trigonal In2Al4P3Sb3 in P3m1, trigonal was studied in DFT (PBEsol), where its bulk modulus B_0 equals 58 GPa.
Within DD-r2SCANH, a neutral N vacancy (site 3 of 8) in Sc4InGa3N8 in P3m1 (48-atom cell) is found to have a computed energy gap between occupied and unoccupied states of 0.000 eV.
The point defect Mo(Hf) in tetragonal scandium hafnium phosphide ScHfP2 in I4_1/amd, tetragonal (1-in-8 replacement) was studied in DFT (PBEsol), where its substitutional energy equals 2.69 eV.
The (110) surface of ScRhCoIn in F-43m (4.4 Å film) was studied in DFT (PBEsol), where its γ_surf equals 1.58 J m⁻².